compound, symmetry, case, method, atomic volume [Å³/atom]
Ga2 In1 La6, P6̄2m, -, PET-OMat-S (machine-learned potential), 31.5
Fe5 Ta4 Ti1, P4/mmm, ε_biax = +2.4% in the (001) plane, EAM (force field), 14.1